When Sr4Ca3Pd2 [C2/m] is calculated with DFT-r2SCAN, the formation energy per atom is -0.32 eV atom⁻¹.
When C14H18Cl2N6O6 [P-1] is calculated with r2SCAN+rVV10, the average Bader charge of C is 0.82 e, the average Bader charge of H is 0.23 e, the average Bader charge of O is -1.22 e, the average Bader charge of N is -1.32 e and the average Bader charge of Cl is -0.23 e.
When C3H9N3O2 [P212121] is calculated with r2SCAN+rVV10, the a-axis electron effective mass is 2.3 m0, the me* along b is 5.5 m0 and the electron effective mass me* along the c direction is 24 m0.
We ran DFT-r2SCAN on Mn2AuGe2 [Pmma] and found that its Mn 3d PDOS at EF (states/eV/Mn atom) is 0.44, its Au 5d PDOS at EF (states/eV/Au atom) is 0.094, its Ge 4s PDOS at EF (states/eV/Ge atom) is 0.046 and its Ge 4p PDOS at EF (states/eV/Ge atom) is 0.30.
When Rb3Ca2Cl2F5 [I4/mmm] is calculated with r2SCAN shifted to the HSE06 gap, the no(589 nm) is 1.52 and the refractive index for 589 nm light polarised parallel to the c-axis is 1.53.
We ran DFT-r2SCAN on LaSc2O2N [P-3m1] and found that its Im ε_inter at ħω = 3 eV is 1.0 and its Im ε_inter at ħω = 5 eV is 2.8.
When Au2PtIn [P4/mmm] is calculated with DFT-r2SCAN, the number of 5d electrons per gold atom in filled states is 9.7, the Au 5d-band center vs. EF (occupied states) is -5.00 eV, the number of 5d electrons per platinum atom in filled states is 9.2, the Pt 5d-band center vs. EF (occupied states) is -3.21 eV, the number of 5s electrons per indium atom in filled states is 1.3 and the In 5s-band center vs. EF (occupied states) is -6.64 eV.
When KCu2F5 [Imma] is calculated with r2SCAN+U, the net spin moment is 0.00 μB/atom.
We ran DFT-r2SCAN on Co2NiIr [P2/m] and found that its formation energy per atom is 0.03 eV atom⁻¹.
We ran DFT-r2SCAN on V2Ni21B6 [Fm-3m] and found that its volume per atom is 9.5 Å3/atom.
When CaFe5As3 [P21/m] is calculated with DFT-r2SCAN, the Ca 3d PDOS at EF (states/eV/Ca atom) is 0.14, the Fe 3d PDOS at EF (states/eV/Fe atom) is 0.53, the As 4s PDOS at EF (states/eV/As atom) is 0.013 and the As 4p PDOS at EF (states/eV/As atom) is 0.17.
When La2Ni2GeAs [P-6m2] is calculated with DFT-r2SCAN, the shortest Ni–As bond length is 2.40 Å, the shortest Ni–Ge bond length is 2.40 Å and the shortest La–Ni bond length is 3.19 Å.
When RbAgO2 [Cmcm] is calculated with DFT-r2SCAN, the electron effective mass me* along the c direction is 0.66 m0, the me* along b is 3.6 m0 and the a-axis electron effective mass is 5.5 m0.
When La2EuRhPt2Pb3 [Amm2] is calculated with DFT-r2SCAN, the Pb 6s PDOS at EF (states/eV/Pb atom) is 0.016 and the Pb 6p PDOS at EF (states/eV/Pb atom) is 0.50.
When Zr2FePtBi2 [I-42d] is calculated with DFT-HSE06, the computed band gap is 1.37 eV.
When TlAgAcCl5 [C2/c] is calculated with r2SCAN+rVV10, the principal component of the electric field gradient at the thallium site is 9.84 ×10²¹ V/m², the (Vxx − Vyy)/Vzz at the Tl site is 0.55, the principal component of the electric field gradient at the silver site is -5.25 ×10²¹ V/m², the (Vxx − Vyy)/Vzz at the Ag site is 0.20, the principal component of the electric field gradient at the actinium site is 14.0 ×10²¹ V/m² and the (Vxx − Vyy)/Vzz at the Ac site is 0.95.